We ran DFT-PBEsol on a (110)-cut slab of LaNi3Zn2 (thickness t ≈ 12 Å (ordered-cell indices), Cu substitution at the outermost Ni sites) and found that its work function is 3.62 eV.
We ran DFT-PBEsol on a (110)-cut slab of MgAuIn (thickness ~9 Å, Hg replacing the outermost Au atoms) and found that its work function is 4.16 eV.
When a (100) film of IrZn8 (about 8 Å thick ({110} on the underlying cubic axes), with Hg for the outermost Zn) is calculated with HISS+SOC, the work function is 4.40 eV.
When a (10-10)-cut slab of Ti6SnSb2 (thickness t ≈ 12 Å (ordered-cell indices), Ta substitution at the outermost Ti sites) is calculated with DFT (LDA), the work function is 4.03 eV.
When the (10-10) surface of Ca3ZnAl3Ge2 (space group P-62m) (6.0 Å film) is calculated with HISS, the work function is 3.43 eV.
We ran HISS on the (100) surface of W4Cr5 (space group I4/mmm) (8.9 Å film) and found that its work function is 3.66 eV.
When a (311)-oriented trinickel silicide surface (space group Pm-3m, no. 221) (thickness t = 7.3 Å) is calculated with DFT-PBEsol, the work function is 4.77 eV.
We ran DFT-r2SCAN on the (100) surface of Ta2Nb4CN5 (space group C2/m) (16.9 Å film) and found that its work function is 3.62 eV.
When a (11-20)-oriented BaOsF6 surface (space group R-3m, no. 166) (thickness t = 3.8 Å) is calculated with DFT-PBEsol, the work function is 4.85 eV.
We ran r²SCAN+D3(BJ)+SOC on a (110)-oriented ScHfN2 surface (space group P4/mmm, no. 123) (thickness t = 6.7 Å) and found that its work function is 1.94 eV.
When a (110)-oriented L21 MnCu2In surface (thickness t = 6.5 Å) is calculated with AM05, the work function is 4.35 eV.
We ran HISS on a (110)-oriented WPd5Cu4 surface (space group P4/mmm, no. 123) (thickness t = 7.9 Å) and found that its work function is 4.80 eV.